the gas-phase dissociation MgH(NEtMe)⁻ → MgH⁻ + NEtMe was studied in ωB97M-V//ωB97X-D3(BJ) (remark: not checked against measurements), where its fragmentation energy at 0 K equals 2.23 eV.

Within r2SCAN meta-GGA, a Zn atom (bonded to 5 O; 2.73 Å from the defect) at interstitial H (charge -1; as H on metal; nearest metals In at 1.7 Å, Ga at 2.6 Å, Zn at 2.7 Å, Ga at 2.8 Å and Zn at 3.1 Å) in amorphous In-Ga-Zn-O (In:Ga:Zn = 2:1:3) (remark: not checked against measurements; a learned potential made the glass; usually not the lowest form at this charge; includes a lasting rearrangement of the glass; without the cell's charged background, about 0.2 eV higher per unit of positive charge; with the core hole its sign may differ) is found to have an initial-state contribution to the Zn 1s binding energy shift from the average over Zn atoms in the defect-free film of -0.57 eV and an initial-state zinc 1s core-electron binding energy minus that of the same atom without the defect of 0.26 eV.

Ru at the Al position (Ru<sub>Al</sub>) in wurtzite aluminum nitride (P6<sub>3</sub>mc) (net spin 2 μB at charge -1 and 3 μB at charge -2) was studied in HISS (remark: the spin is unsure), where its configuration-coordinate difference ΔQ between the q = -1 and q = -2 equilibrium geometries equals 4.59 amu^½ Å and its largest shift in atomic position between the relaxed -1 and -2 charge states equals 0.44 Å.

An F atom (bonded to Ta; F-Ta 1.88 Å; one of 4 alike) of intact adsorbed TaF5 on bare Cu(111) (coverage 1.14 per nm²) was studied in PBEsol ΔSCF on r2SCAN+rVV10 geometries (remark: its lab check passed, but had no case like this), where its F 1s BE (vs. E<sub>F</sub>, one-point calibration to experiment) equals 684.77 eV.